## MgB₉N (space group R3̄m)
the study of doping limits (r2SCAN, against HSE06's band edges) results
p-type doping limit above the valence-band top: -0.57 eV
n-type doping limit below the conduction-band bottom: 0.04 eV